Computed values

| Formula | System | Method | Remark | Adsorption energy (negative if bound) [eV] | Change in adsorption energy from the clean surface (positive if weaker) [eV] |
|---|---|---|---|---|---|
| F atom on Si-terminated IrSi(011) with axes b < a < c and an existing F coverage of 5.1 nm⁻² | A = 1.57 nm² | optB88-vdW//rev-vdW-DF2 | the same calculation in rev-vdW-DF2 missed its lab check on clean surfaces; the surface itself rearranges; the layer rearranges into a higher form than its reference, and a lower one may exist; an adsorbed state may be short-lived | -4.15 | 1.33 |